Computed values

Q: What does LDA give for monoclinic CdMg$_3$F$_8$ (C2/m)?
A: The computed band gap E$_g$ is 5.03 eV.

Task: estimate the r2SCAN+D3(BJ) result for tetragonal Mg$_3$Ga$_2$O$_5$Cl$_2$ (I4/mmm).
Answer: effective mass of electrons 0.47 m₀

Q: What does rVV10 give for hexagonal ReSSe (P$\bar{6}$m2)?
A: The DOS within ~0.2 eV of E$_F$ is 1.059 states/eV per atom, the elastic stiffness c11 is 42.31 GPa, the elastic stiffness c12 is 43.34 GPa, the elastic stiffness c13 is 29.44 GPa, the elastic stiffness c33 is 60.18 GPa and the elastic stiffness c44 is 15.84 GPa.

Q: What does PBE give for orthorhombic Ti$_3$Nb$_2$VN$_6$ (Amm2) (under biaxial strain of +1.5% in the (001) plane)?
A: The DOS within ~0.4 eV of E$_F$ is 0.484 states/eV per atom, the energy relative to the unstrained structure is 8.320 meV per atom and the ⟨σ$_∥$⟩ (tension positive) is 8.927 GPa.

Q: What does BLYP give for β-Ge$_3$N$_4$?
A: The computed band gap E$_g$ is 1.69 eV.

Q: What does r2SCAN give for tetragonal RbYTiO$_4$ (I4mm)?
A: The volume is 15.9 A^3/atom.

Task: estimate the PBEsol result for rhombohedral Li$_2$BiSbS$_6$ (R$\bar{3}$).
Answer: volume 21.3 A^3/atom

Task: estimate the PBE result for tetragonal SnSiGe$_2$ (I$\bar{4}$2d) (uniaxial ε_[001] = +2%, ε$_⊥$ = 0) (remark: without LO-TO splitting).
Answer: highest optical phonon frequency at Γ 360 cm^-1

Q: What does PBEsol give for orthorhombic Ba$_3$B$_2$As$_4$ (P2$_1$2$_1$2$_1$) (under biaxial strain of -1% in the (010) plane)?
A: The computed band gap E$_g$ is 1.25 eV.

Q: What does LDA give for orthorhombic WGe$_2$SiO$_8$ (Cmm2)?
A: The DOS within ~0.4 eV of E$_F$ is 0.217 states/eV per atom.

Task: estimate the PW91+SOC result for trigonal Sn$_2$CSi (P3m1).
Answer: DOS within ~0.2 eV of E$_F$ 0.167 states/eV per atom and average Fermi velocity 3.285 10⁵ m/s

Q: What does PBE+D3 give for Cu6SnSb (Pmm2) (+3% uniaxial strain along [001], other dimensions held) (remark: doubtful)?
A: The energy relative to the unstrained structure is 5.057 meV per atom.